DFT results

La2O2(SO4) [C2/c, no. 15] by DFT (r2SCAN) -> calculated E_g (direct) 5.49 eV [experimental value: band gap 5.3 eV (monoclinic)]
Al3BC3 [P63/mmc] by hybrid DFT (HSE06) -> calculated E_g (direct) 3.22 eV
Ba2O(O2) [P4mm, no. 99] by hybrid DFT (HSE06) -> calculated E_g (direct) 3.60 eV
ordered Hf0.5Zr0.5OSe [P4mm, no. 99] by hybrid DFT (HSE06) -> calculated E_g (direct) 2.22 eV
B1 GaN by hybrid DFT (HSE06) -> calculated E_g (direct) 4.24 eV [experimental value: GaN (wurtzite, P63mc): band gap 3.44 eV (300 K)]
Cs3Mn2GeCl9 [R3m] by hybrid DFT (HSE06) -> calculated E_g (direct) 4.27 eV
indium zirconium bromide (In2ZrBr6) [Fm-3m, no. 225] by hybrid DFT (HSE06) -> calculated E_g (direct) 3.54 eV
gallium selenide (GaSe) [C2/m, no. 12] by hybrid DFT (HSE06) -> calculated E_g (direct) 2.35 eV [experimental value: GaSe (ε, P-6m2): smallest direct gap 2.03 eV (single crystal, 300 K, from excitonic lineshape fit to absorption edge, E perpendicular to c, optical absorption)]
rhenium beryllium aluminum silicide (Re3BeAlSi4) [Imm2, no. 44] by hybrid DFT (HSE06) -> calculated E_g (direct) 0.67 eV, mass per unit volume 10.35 g/cc
sodium calcium antimonide (Na4CaSb2) [R-3m, no. 166] by hybrid DFT (HSE06) -> calculated E_g (direct) 1.40 eV
RbSbCl6 [R-3, no. 148] by hybrid DFT (HSE06) -> calculated E_g (direct) 3.39 eV
K2Cd2Si2O7 [P-31m] by hybrid DFT (HSE06) -> calculated E_g (direct) 4.78 eV